Simulation summary

At the band alignment (HSE06, as a correction to r2SCAN) level, the (001) surface of YHfTaO₆ (yttrium hafnium tantalum oxide) [P2₁/c] (against: SiC) (remark: about 0.5 eV less on a face of like energy) shows an Ev(cubic SiC) − Ev at the HSE06 level of 1.94 eV.